DFT results

| crystal | system | theory | remark | electron affinity [eV] |
|---|---|---|---|---|
| InGaSSe | sheet, two layers, turned 180°, Se over Ga | HSE06@PBE | doubtful | 4.42 |
| InGaSeTe | 2D sheet, 2L, θ = 180°, Se atop In | PBE0@PBE | doubtful | 4.05 |
| CdSc₂Se₄ | 2D sheet, bilayer, 0° twist, Se atop Sc | PBE | - | 4.12 |
| Ga₂SeS | 2D sheet, bilayer, 0° twist, S atop Ga | PBEsol+D3 | doubtful | 3.62 |